Calculated properties

| compound | space group | case | theory | remark | result |
|---|---|---|---|---|---|
| MgO | Fm-3m | C on O's site, net spin 1 μB at charge +3 and 2 μB at charge +2, in a metastable form at charge +2 | HSE06 | it has rearranged away from the named sites; one charge is never the lowest (negative U); a lower electronic state was found; such values missed their lab check | Franck–Condon relaxation energy in charge state +3 after a vertical transition from charge state +2 1.53 eV; Huang–Rhys factor on the q = +3 potential energy surface, starting from the q = +2 structure 37; effective vibrational energy ħΩ of the charge +3 state along the +3/+2 configuration coordinate 35 meV; Franck–Condon relaxation energy in charge state +2 after a vertical transition from charge state +3 1.56 eV; Huang–Rhys factor on the q = +2 potential energy surface, starting from the q = +3 structure 35; effective vibrational energy ħΩ of the charge +2 state along the +3/+2 configuration coordinate 38 meV |
| O vacancy in an Mo(110)/monoclinic HfO2(010)/Mo(110) stack | - | 6.7 Å from the electrode's outer plane at interface 1, in the monoclinic HfO2, at a site bonded to 4 Hf, 9.4×10¹³ per cm² | LAK | one site in one model | defect charge state in electronic equilibrium with the electrode 0.00 e; electrons donated by the defect to the electrode (Bader) 0.01 |
| NbN | P-6m2 | dissolved Y, rich limits set by the pure elements or spontaneous vacancies, ignoring other compounds | r²SCAN | this method missed its lab check | activation energy for Nb-vacancy-mediated diffusion at equilibrium under Nb-rich conditions, referenced to the most stable site 5.97 eV; activation energy for Nb-vacancy-mediated diffusion at equilibrium under N-rich conditions, referenced to the most stable site 3.31 eV |
| α-Al2O3 | R-3c | Ta in an interstitial position, net spin 0 μB at charge +3 and 1 μB at charge +2, in a metastable form at charge +2 | DD-r2SCAN | one charge is never the lowest (negative U); it has rearranged away from the named sites | configuration-coordinate difference ΔQ between the q = +3 and q = +2 equilibrium geometries 1.39 amu^½ Å; largest shift in atomic position between the relaxed +3 and +2 charge states 0.10 Å |
| pre-reactive complex in the gas-phase insertion reaction of TiI4 with GeH2 to give Ti(GeH2I)I3 | - | singlet | ωB97M-V//ωB97X-D3(BJ) | not checked against measurements | ΔH_298 with respect to the isolated reactants -81.1 kJ mol⁻¹ |
| CH2OH on Cp-precovered Mo(321) (2.4 Cp/nm²) | - | 1.67 nm² cell | RPBE//rev-vdW-DF2 | the same calculation in rev-vdW-DF2 missed its lab check on clean surfaces; the layer has a lower arrangement that the search missed; the clean surface's cell may differ in width | change in adsorbate binding energy from the clean surface (positive = weakened, negative = strengthened) 0.95 eV |
| TiBr4 on Si-terminated C54 TiSi2(111) with preadsorbed N(CH3)2 (3.7 nm⁻²) | - | 1.36 nm² cell | RPBE//rev-vdW-DF2 | the same calculation in rev-vdW-DF2 missed its lab check on clean surfaces; an adsorbed state may be short-lived; it binds differently on the clean surface | change in adsorbate binding energy from the clean surface (positive = weakened, negative = strengthened) -0.53 eV |
| cubic V | Im-3m | migration of the B interstitial | r2SCAN+rVV10 + harmonic transition-state theory on rescaled r2SCAN geometries and vibrations | the same calculation in r2SCAN missed its lab check on diffusivities; run without spin, though r2SCAN would give the crystal moments | log10 of the diffusion coefficient in m²/s at 100 °C -13.5; log10 of the diffusion coefficient in m²/s at 400 °C -10.1; log10 of the diffusion coefficient in m²/s at 800 °C -8.6; Arrhenius activation energy E_a of diffusion at 400 °C 0.56 eV; log10 of the diffusion pre-exponential factor D_0 (m²/s) at 400 °C -6.0 |